| Formula | Symmetry | System | Method | Result |
|---|---|---|---|---|
| AsGa3In2Sb4 | R3m, No. 160 | (11-20) facet, 8.8 Å film | r2SCAN meta-GGA | surface energy 0.5 J/m² |
| AgAlY | P3m1, No. 156 | substitutional magnesium impurity at the silver site (Mg_Ag), 1 in 18 | DFT (PBEsol) | density of states within about 0.4 eV of the Fermi level 0.628 states/eV per atom |